Within r2SCAN+U, hexagonal RbNiF3 is found to have a largest atomic magnetic moment of 1.74 μB, a saturation magnetization of 0.11 T and a lowest energy among non-FM spin configurations, referenced to FM of -44 meV per magnetic atom. Measurements on it find a saturation magnetisation of 0.125 T.
Cl4 O3 S1 Se1 in P-1, #2 was studied in r2SCAN+D4, where its D_calc equals 2.58 g/cm³ and its E_hull (compound itself excluded from the hull) equals -3 meV/atom.